Calculations on Sc2Co2SnSi (Fmm2) with PET-OMat-S (machine-learned potential) (remark: doubtful: the cell and its end members may not have kept one structure) yield an alloy formation enthalpy from the Fmmm parent compounds ScCoSn and ScCoSi of 42.21 meV per atom.